BH2 adsorbed on Mo(321) precovered with 6.3 Br per nm², 1.11 nm² cell
functional: rev-vdW-DF2
remark: this method missed its lab check on clean surfaces
formation energy (against BH3(g) and H2(g)): -2.20 eV
change in adsorption energy from the clean surface (positive if weaker): 0.54 eV

the reaction Rh(CH2CHCHCH2)(Cp)* → Rh(CH2CHCCH2)(Cp)* + H* on Rh(211) precovered with 1.7 (Cp) per nm², 1.78 nm² cell
functional: rev-vdW-DF2
remark: this method missed its lab check on clean surfaces' barriers; the layer rearranges into a higher form than its reference, and a lower one may exist; the search may have missed a lower arrangement of the layer; it binds differently on the clean surface
energy of the transition state less that on the clean surface, both relative to the gas: 0.75 eV

bare GaN(10-10), surface N atom (bonded to 3 Ga, and to C of the adsorbate; 0.3 Å below the adsorbate-free surface's top heavy atom) beside intact adsorbed CO2, coverage 1.01 per nm²
functional: r²SCAN+rVV10
bond length N-Ga: 1.94 Å
bond length N-C (to the adsorbate): 1.39 Å

a-InZnO (In:Zn = 2:1), hydroxyl's H at an O vacancy holding two H (charge +2)
functional: HSE06 on r²SCAN geometries
remark: such values missed their lab check, which had only other elements; a learned potential made the glass; some sites include a lasting rearrangement of the glass
size of the quadrupole coupling C_Q of ²H (mean over 8 sites): 0.249 MHz
size of the quadrupole coupling C_Q of ²H (lowest of 8 sites): 0.139 MHz
size of the quadrupole coupling C_Q of ²H (highest of 8 sites): 0.305 MHz
scatter (1σ) of the size of the quadrupole coupling C_Q of ²H (over 8 sites): 0.055 MHz

COH(ads) → CO(ads) + H(ads) on C54-TiSi2(131) (Si/Ti termination, a < b < c)
functional: harmonic transition-state theory on optB88-vdW//rev-vdW-DF2
remark: the same calculation in rev-vdW-DF2 missed its lab check on barriers
log10 of the forward rate constant in s⁻¹ (200 °C): 7.2
log10 of the forward rate constant in s⁻¹ (300 °C): 8.2
log10 of the forward rate constant in s⁻¹ (400 °C): 8.9
log10 of the backward rate constant in s⁻¹ (300 °C, per site at unit coverages): -0.8

layered hexagonal (held flat) Al0.75Sc0.25N with Zn on 4.17% of the cation sites and Si on 4.17% of the cation sites, stress-free, one quasi-random Al32Sc12Si2Zn2N48 cell
functional: DFT (r2SCAN)
remark: not checked against measurements
lattice constant a: 3.395 Å
lattice constant c: 4.266 Å

zinc-blende GaAs [F-43m], interstitial Pt, charge 0, atom: Ga with 4 As at 2.41 to 2.64 Å and 1 Pt at 2.46 Å, 2.5 Å from the defect
functional: DFT (r2SCAN)
Bader charge of Ga (ground state): 0.68 e
change in the Bader charge of Ga (from the perfect crystal): 0.01 e

SiH2(OH)-BH3⁻ Si-B bond cleaved by NH2O⁻ in water (cluster model of boron-doped silicon), explicit solvation by 3 extra waters, 1 molar etchant, direct channel, not via an adduct
functional: LC-ωPBE-D3(BJ)/SMD//B3LYP-D4
remark: this method missed its lab check; continuum solvation is poor at so high a charge
Gibbs energy barrier at 25 °C (largest rise from the reactants or any minimum reached first): 127.5 kJ/mol
log10 of the Eyring rate per bond in s⁻¹ (25 °C, 1 mol/L of etchant): -9.5

wurtzite AlN [P63mc], Be on Al's site, net spin 1 μB at charge 0 and 0 μB at charge -1
functional: hybrid DFT (HSE06)
transition level above valence band (0/-1): 1.01 eV
transition level below conduction band (0/-1): 4.59 eV

amorphous SiO2 with one OH group per six Si atoms (Si36O75H6 model), reaction Si-OH + HBr → Si-Br + H2O of one molecule with one Si-OH bond, attack at Si in 4-fold O coordination, leaving O attached to 1 H and 1 Si with a bond angle of 125°, at one 1.61 Å bond selected for a low-energy TS
functional: r²SCAN on r²SCAN+rVV10 geometries
remark: barely checked against measurements; the glass is a bond-switching model; probably about 0.2 eV too low, to judge by coupled cluster on molecules; the highest of 2 saddles
transition-state energy (relative to the free gas and the empty glass): 0.93 eV
activation barrier (from the molecule's lowest state beside the bond): 0.79 eV

InGaZnO4 (amorphous, OH coverage 6.9 nm⁻²), reaction OH* + AcOH → OAc* + H2O (surface group's replacement), cell area 1.16 nm²
functional: r²SCAN+rVV10
remark: one patch of a glass that a learned potential made; charges from the smooth valence density
Bader charge of the reacting Ga atom at the transition state: 1.90 e
Bader charge of the reacting H atom at the transition state: 0.67 e

monoclinic ZrO2 [P21/c], Si on Zr's site next to Y on Zr's site, charge 0, spin 1/2, about C1 symmetry, nucleus: Y with 7 O at 2.14 to 2.39 Å, part of the defect, 4.01 Å from the atom with the most spin
functional: PBEsol on HSE06 geometries
remark: a lower, rearranged state exists
net spin on the atom (in its Voronoi cell): 0.000 electrons

gas-phase pre-insertion complex of Al(CH3)2Cl and GeH2 leading to Al(GeH2CH3)(CH3)Cl, singlet spin state
functional: PW6B95-D3(BJ)//ωB97X-D3(BJ)
remark: not checked against measurements
enthalpy at 298 K relative to the separated reactants: -114.8 kJ/mol

CH3-precovered (8.6 nm⁻²), Al-terminated Al3Ti(110) with adsorbed H2, supercell area of 1.4 nm²
functional: RPBE//rev-vdW-DF2
remark: the same calculation in rev-vdW-DF2 missed its lab check on clean surfaces; the layer has a lower arrangement that the search missed; the layer is metastable
adsorption energy (negative if bound): 0.01 eV
change in adsorption energy from the clean surface (positive if weaker): 0.00 eV

transfer of hfac from adsorbed Ir(hfac)(CO) to the Ir(100) surface to leave adsorbed Ir(CO), hfac: hexafluoroacetylacetonate
functional: rev-vdW-DF2
remark: the barrier may be too low, as DFT didn't follow the whole path
Ir-O distance in the transition state (breaking bond): 3.05 Å
magnitude of the transition state's imaginary frequency (rigid slab): 53 cm-1
net Bader charge on the adsorbate in the transition state: -1.06 e
zero-point correction to the forward barrier: -0.02 eV

missing O atom with Cl added, near the boundary of amorphous Al2O3 on amorphous SiO2, at a depth of 0.6 Å in amorphous Al2O3 from interface 1
functional: hybrid DFT (HSE06)
remark: one site in one model; its depth differs with its charge; this method missed its lab check
isotropic Si-29 hyperfine coupling of the atom with the most spin (charge state 0): -316.9 MHz